Formula  Symmetry  Case  Functional  Remark  Formation enthalpy [eV]
CdIn2GeN4  I-42m  neutral point defect Cd_i, 32-site supercell, all Δμ = 0 relative to the elemental phases  DFT (PBEsol)  -  5.6
BaSi6  Cmcm  neutral Si vacancy (site 2 of 3), 28-atom cell, Si-rich  hybrid DFT (HSE06)  doubtful: it includes the strain energy of another functional's geometry  0.9
SnGe10Si  Cm  neutral point defect Si_i, 36-site supercell, all Δμ = 0 relative to the elemental phases  DFT (PBEsol)  doubtful  2.5
RbIn4  I4/mmm  neutral point defect In_Rb, supercell of 25 atoms, under indium-rich conditions  r2SCAN+SOC  doubtful: it includes the strain energy of another functional's geometry  0.3